| formula | symmetry | system | theory | remark | result |
|---|---|---|---|---|---|
| amorphous HfO2 surface with 6.7 OH per square nanometre | - | recoil ejection of O from the surface, kick along the outward normal to the O atom, which has 3 O-Hf bonds to the surface and lies 3.17 Å below the highest atom, 1.19 nm² cell at 0 K, one trajectory after a recoil of 12.65 eV | r²SCAN molecular dynamics | a learned potential made the glass | maximum attractive force on the departing O atom 5.59 eV/Å; upward displacement of the O atom at maximum force 0.98 Å; zenith angle of the direction of travel as the ejected O clears the surface 26 °; lateral kinetic energy of the O atom as it clears the surface 0.46 eV; lattice kinetic energy as the departing O atom clears the slab 0.55 eV; max. displacement in the slab as the O gets clear 0.50 Å |
| monoclinic zirconia | P21/c | As replacing O, on the O site with 3 Zr neighbours at a mean 2.09 Å, net spin 0 μB at charge +7 and 1 μB at charge +6 | DD-r²SCAN | it has rearranged away from the named sites; one charge is never the lowest (negative U); an unsure charge correction | mass-weighted atomic displacement between the relaxed +7 and +6 charge states 5.80 amu^½ Å; maximum displacement of any atom between the q = +7 and q = +6 geometries 0.62 Å |
| zero-bias junction of w-Al0.67Sc0.33N(0001) with Ti-terminated TiN(111) on both sides | - | 8 cation planes thick, ordered alloy with zigzag chains of the rarer cation, rock-salt TiN strained to fit the film, abrupt single-domain model, with Sc in place of all the outermost cations at its top interface, polarized away from the top interface, at the interface that the polarization points away from | r²SCAN+rVV10 | not checked against measurements; the electrode is strained by up to 5.6%; the film reconstructed here | distance along the interface normal from the film's last cations to the 1st electrode layer 2.62 Å; buckling of the first electrode layer 0.01 Å; σ_Bader (electrode half next to the interface) 7.98 e/nm²; ⟨q_Bader⟩ of the film's outermost N atoms -1.85 e; max. height of film N above the film's terminating cation layer 1.18 Å |
| gaseous As(OMe) | - | name: methoxoarsenic | G0W0@ωB97X-D3(BJ)//ωB97X-D3(BJ) | not checked against measurements | IE of occupied level 7, numbered from the top with degenerate levels merged 15.1 eV; IE of occupied level 8, numbered from the top with degenerate levels merged 15.7 eV; IE of occupied level 9, numbered from the top with degenerate levels merged 16.0 eV; IE of occupied level 10, numbered from the top with degenerate levels merged 18.1 eV; IE of occupied level 11, numbered from the top with degenerate levels merged 19.3 eV; IE of occupied level 12, numbered from the top with degenerate levels merged 22.8 eV |
| clean (10-10) surface of wurtzite ZnO | - | surface O atom (bonded to 2 Zn, and to Al of the adsorbate; 0.1 Å above the adsorbate-free surface's top heavy atom) beside the adsorbed product of the step AlMe2* → AlMe* + Me* (earlier: AlMe3 monomer dissociates at its bond to Me), coverage 0.75 per nm² | r²SCAN on r²SCAN+rVV10 geometries | the product may have lower forms | initial-state Bader charge of O (no core hole) -1.40 e; Bader charge of O with the core hole (hole charge included) -0.84 e |
| rutile tin dioxide | - | Ca diffusing interstitially, path: the lowest for long-range travel along one line, charge +2 | r²SCAN | not checked against measurements | migration barrier at a hydrostatic volumetric strain of -1.5% 0.200 eV; migration barrier at a hydrostatic volumetric strain of +1.5% 0.197 eV; hopping barrier for (001) biaxial strain of -2% 0.270 eV; hopping barrier for (001) biaxial strain of +2% 0.132 eV; Em under [100] uniaxial stress at -1% strain (most favourable orientation) 0.255 eV; Em under [100] uniaxial stress at +1% strain (most favourable orientation) 0.242 eV |
| reconstructed a-Al2O3 surface with OH | - | recoil ejection of H2O from the surface, kick along the outward normal to the group H2O as a whole, which has 1 O-Al bond to the surface and whose O lies 1.98 Å below the highest atom, 1.11 nm² cell at 0 K, one trajectory after a recoil of 1.923 eV | r²SCAN molecular dynamics | may be off, as the trajectory didn't conserve energy well; a learned potential made the glass | spin magnetic moment within the atom-centered spheres of the H2O at 13.3 fs into the trajectory 0.00 Bohr magnetons; spin magnetic moment within the atom-centered spheres of the H2O at 31.3 fs into the trajectory 0.00 Bohr magnetons; spin magnetic moment within the atom-centered spheres of the H2O at 56.8 fs into the trajectory 0.00 Bohr magnetons; spin magnetic moment within the atom-centered spheres of the H2O at 86.8 fs into the trajectory 0.00 Bohr magnetons; spin magnetic moment within the atom-centered spheres of the H2O at 122.8 fs into the trajectory 0.00 Bohr magnetons; spin magnetic moment within the atom-centered spheres of the H2O at 161.8 fs into the trajectory 0.00 Bohr magnetons |
| cluster of 6 Rh atoms on the bare IrO2(110) surface | - | lowest flat-lying form | r²SCAN+rVV10 | the thin slab distorts | shortest Rh-Rh distance in the cluster 2.43 Å; minimum distance to surface O atoms 2.00 Å; Q_Bader of the cluster 2.05 e; cluster-projected net spin moment, Hirshfeld scheme 0.1 Bohr magnetons; energy to detach the cluster from the support with its shape held frozen (positive if bound) 14.15 eV |
| Al(111) (clean) | - | gain peak (mostly the C-H stretch of CH bonded to two C and Ru) in the infrared difference spectrum (after less before, reacting groups only, field normal to the surface, 20 cm-1 line width) of the step RuCp2 → Ru(C5H5)* + C5H5*, 1.1 nm² cell | r²SCAN+rVV10 | such values missed their lab check in r2SCAN+rVV10; the product may have lower forms | harmonic normal-mode frequency 3231 cm⁻¹ |
| amorphous SiBCN containing 8 atomic percent hydrogen (modeled as Si28B24N54C8H10) | - | reaction B-C + HBr → B-Br + H-C of one molecule with one B-C bond, at one 1.55 Å bond picked as typical, with the attacked B bonded to 2 N and 1 C, and the leaving C to 2 B and 2 Si at angles of 99°, 111° and 118° to the bond | r²SCAN+rVV10 | the glass is a bond-switching model; this glass's gap and easiest reactions may be those of defects; the molecule splits at another bond first | ZPE correction to the reaction energy (from the gas-phase molecule and pristine glass) 0.16 eV |
| bare Rh(111) | - | Cl atom (in Cl2OW; bonded to W) of reacted WOCl4 (split into Cl2OW (on Rh) and 2 × Cl (on Rh)), coverage 1.01 per nm² | PBEsol ΔSCF on r²SCAN+rVV10 geometries | not checked against measurements; other products may be lower | ΔBE(Cl 2p3/2) vs. Cl bonded to W in WOCl4(g) (adsorbate-free surface work function Φ added) -2.03 eV |
| wurtzite aluminum nitride | P63mc | Mn replacing Al, net spin 3 μB at charge +1 and 4 μB at charge 0 | HISS | such values missed their lab check | vertical PL energy, conduction band electron captured by the defect at q = +1 4.29 eV; vertical photoionization energy for electron emission from charge state 0 5.95 eV; vertical emission energy for radiative capture of a hole by the defect in charge state 0 0.67 eV; vertical photoionization energy for hole emission from charge state +1 2.32 eV |
| amorphous Ga-Zn-O with Ga:Zn = 1:2 | - | O atom (bonded to 1 Ga and 2 Zn at 1.85 to 2.00 Å), defect-free, quenched sample 7 | LAK on r²SCAN geometries | such values missed their lab check; a learned potential made the glass | ¹⁷O quadrupolar coupling constant C_Q 4.03 MHz |
| zincblende cadmium telluride | F-43m | Cr replacing Cd, net spin 3 μB at charge +1 and 4 μB at charge 0 | r²SCAN + one-dimensional multiphonon theory with HSE06 coupling | from an extrapolated curve; near or past the s-wave limit, so it only shows fast capture; such values missed their lab check badly, and real capture can be far faster | direct MPE hole capture cross section at 300 K (initial charge 0) 1.1e-13 cm² |
| CH3CH2OH* → CH2CH2OH* + H* step on Mo(110) with a PhCH3 precoverage of 1.1 nm⁻² | - | 1.75 nm² cell | optB88-vdW//rev-vdW-DF2 | not checked against measurements | surface reaction energy ΔE, each adsorbate in its own cell -0.46 eV |
| InAs(110) clean surface | - | reaction Bi(CH3)3(g) → Bi(CH3)2* + CH3* (dissociative adsorption; Bi(CH3)2 goes to the As atom and CH3 to the In atom) at two bonded surface atoms (bare In and bare As), 1.57 nm² cell | RPBE//r²SCAN+rVV10 | r2SCAN+rVV10 missed its lab check on barriers; a higher saddle may lie on the way; a lower path may exist | barrier height referenced to the adsorbed state 1.32 eV; apparent barrier referenced to separated reactants 1.37 eV; reverse barrier height Eb,rev 1.49 eV; overall kinetic barrier (largest cumulative energy climb between any state and a later one) 1.37 eV |
| anatase titanium dioxide | I41/amd | Bi replacing Ti, charge 0, spin 1/2, about D2d symmetry, nucleus: O with 3 Ti at 1.88 to 2.04 Å, 4.35 Å from the atom with the most spin, mean of 4 alike | HSE | this charge is never the stable one | site-projected net spin of p character (PAW sphere) 0.010 electrons |
| defect complex of an oxygen vacancy and an added hydrogen atom near the a-ZrO2/a-SiO2 heterointerface | - | 1.2 Å into the amorphous ZrO2 from interface 1 | r²SCAN | one site in one model; the defect moves or rebonds away from this site; a lower structure may be missing; the passivant doesn't stay bonded at the defect; includes a wider rearrangement of the stack; not checked against measurements | binding energy of H relative to a free H atom (positive if bound), charge state +2 before and after binding 0.95 eV |
| single interstitial Mo atom in a-ZrB2 | - | relaxed from the largest voids, mean over sites | PBEsol on r²SCAN geometries | not checked against measurements; a learned potential made the glass | solution energy with bulk molybdenum as the reference state 0.15 eV |
| VSi2 | P6222 | randomly placed interstitial O atoms, 5.8 per 100 lattice sites, begun with parallel moments, atoms at rest, averaged over directions, two spin channels in parallel | r²SCAN + Kubo-Greenwood on PBEsol geometries | not checked against measurements; spin mixing could raise it; the host has few or slow carriers, so it may be off severalfold; some moments ended antiparallel, which may not be the lowest order; the interstitials may not be on their most stable site; another site could change it twofold or more; not fully relaxed; this functional tends to overestimate metals' moments | residual resistivity ρ0 240 μΩ-cm; specific residual resistivity of the defects ρ0/c 41 μΩ cm per % of sites |
| amorphous In-Ga-Zn oxide (In:Ga:Zn = 2:3:1) | - | Ga atom (bonded to 4 O; 1.97 Å from the defect) at an O vacancy (charge +2; the missing O was bonded to 1 In and 2 Ga; nearest metals Ga at 2.0 Å, In at 2.0 Å, Ga at 3.0 Å, Ga at 3.1 Å and Ga at 3.5 Å) | r²SCAN | such values missed their lab check; a learned potential made the glass | C_Q(⁷¹Ga) 20.3 MHz; ηQ 0.48 |
| amorphous Ga-Zn-O with Ga:Zn = 5:1 | - | O atom (bonded to 2 Ga and 1 Zn; 3.65 Å from the defect) at interstitial H (charge -1; as a hydroxyl; nearest metals Ga at 2.4 Å, Ga at 2.6 Å, Zn at 2.7 Å, Ga at 3.0 Å and Ga at 3.2 Å) | r²SCAN | such values missed their lab check; a learned potential made the glass; metals trap two of the electrons; includes a lasting rearrangement of the glass | ¹⁷O quadrupolar coupling constant C_Q 5.43 MHz; ηQ 0.77 |
| dissociation of adsorbed WOCl4 into WCl4* and O* on Si-terminated WSi2(112) (tetragonal phase) bearing 4.8 CH3 per nm² | - | 1.24 nm² cell | rev-vdW-DF2 | this method missed its lab check on clean surfaces' barriers; includes a transfer of charge that depends on the cell, and is probably overstated | activation energy from the adsorbed reactant 1.43 eV |
| reaction Ni(Me-amd)* → Ni* + Me-amd* on Si-terminated NiSi2(111) precovered with 5.2 CH3 per nm² | - | 1.15 nm² cell, Me-amd: N,N'-dimethylacetamidinate | r²SCAN+rVV10//rev-vdW-DF2 | the same calculation in rev-vdW-DF2 missed its lab check on clean surfaces' barriers; the barrier may be too high, as the path starts above the reactants' lowest state; the saddle has no imaginary mode on a rigid slab | activation energy from the adsorbed reactant 1.64 eV; reverse barrier height, Eb,rev, from products at infinite separation on the surface 1.46 eV; change in apparent activation energy relative to the clean surface, both measured from the gas phase 0.75 eV |
| HZO (HfZrO4) | Pc | Y replacing Hf adjacent to La replacing Zr, polar orthorhombic phase, Hf and Zr in alternate (001) planes, charge -1, spin 1/2, about C1 symmetry, nucleus: Y with 7 O at 2.19 to 2.31 Å, part of the defect, 4.5 Å from the atom with the most spin | DD-PBE0 on HSE06 geometries | this charge is never the stable one; the isotropic part lacks core polarization | ⁸⁹Y Fermi contact coupling a_iso -0.04 MHz; axial component b of the ⁸⁹Y hyperfine tensor (where A∥ = a + 2b) -0.03 MHz |
| diamond cubic Si | Fd-3m | Se on Si's site next to Te on Si's site, charge 0, atom: Si with 3 Si at 2.33 to 2.34 Å and 1 Te at 2.57 Å, 2.6 Å from the defect | HSE06 ΔSCF on r²SCAN geometries | such values missed their lab check; one k-point can split like atoms by about 0.3 eV; the frozen core may make Si's shifts 10 to 20% too large; less sure, as charge may have moved towards the hole | change in silicon 2p binding energy from its perfect-crystal value 0.35 eV |
| tetragonal (P42/nmc) Hf0.5Zr0.5O2 with Ba on 3.12% of the cation sites and compensating vacancies on 1.56% of the O sites | - | clamped to the polar phase's (001) plane at -1% biaxial strain, in its own lowest orientation, one quasi-random Zr16Hf15BaO63 cell | DFT-LDA | the same calculation in r2SCAN+rVV10 missed its lab check; the tetragonal cell is distorted, and is tetragonal only on average | relative energy (polar Pca2_1 film = 0) 38.0 meV per formula unit |
| reaction Ti(C6H6)2* → Ti(cyclo[CCHCHCHCHCH])(C6H6)* + H* on Si-terminated C54-TiSi2(111) precovered with 8.8 Cl per nm² | - | 1.82 nm² cell | r²SCAN+rVV10//rev-vdW-DF2 | the same calculation in rev-vdW-DF2 missed its lab check on clean surfaces' barriers; the surface itself rearranges; an adsorbed state may be short-lived; the layer has a lower arrangement that the search missed; the barrier may be far too high, as the path may not begin at the reactant's lowest pose; the layer rearranges into a higher form than its reference, and a lower one may exist; may include a further rebuilding of the surface; only an estimate, as no saddle converged | activation energy from the adsorbed reactant 0.91 eV |
| Se-substituted polar orthorhombic HfO2 (Pca2_1) with Se on 1.56% of the anion sites | - | stress-free, Hf32O63Se cell, uniform polarization reversal with oxygen crossing the cation planes, through Pbcm | r²SCAN | the same calculation in r2SCAN+rVV10 missed its lab check; real films switch at far lower fields | intrinsic coercive field for forward switching, from the steepest slope of the energy path 16.3 MV/cm; ideal coercive field from the steepest point of the switching energy profile, backward 16.2 MV/cm |
| initially clean NiAl(110) after adsorption of 13.0 N atoms per nm² | - | 0.92 nm² cell | r²SCAN+rVV10 | a rebuilt layer, which a real surface needn't reach; its electronic state is in doubt; r2SCAN+rVV10's magnetism here may be an artefact | mean net atomic charge (Bader) before modification, surface Al that gains 1 added N neighbours 2.00 e; ⟨q_Bader⟩ after modification, surface Al coordinated by 1 added N 1.99 e; pre-modification average Al–Ni back-bond distance (bonds that remain unbroken) at surface Al sites that bind 1 added N 2.457 Å; final mean length of surviving Al–Ni back bonds at surface Al coordinated by 1 added N 2.591 Å |
| 4H-silicon carbide | P63mc | vanadium replacing Si adjacent to Si on the C site, 4H polytype, charge +3, on the C site with 4 Si at 1.88 to 1.90 Å, atom: C with 4 Si at 1.92 to 1.99 Å and 1 V at 2.08 Å, 2.1 Å from the defect | HSE06 ΔSCF on r²SCAN geometries | such values missed their lab check | carbon 1s core-electron binding energy minus its value at the same site in the defect-free lattice 1.88 eV; C 1s XPS chemical shift vs. the mean of all carbon sites in the defect-free crystal 1.86 eV |
| CH3CH(CH3)OH adsorbed on the (111) face of iridium after preadsorption of 1.9 C5H4CH3 groups per nm² | - | 1.61 nm² cell | optB88-vdW//rev-vdW-DF2 | the same calculation in rev-vdW-DF2 missed its lab check on clean surfaces | chemisorption or physisorption energy (negative if bound) -0.77 eV |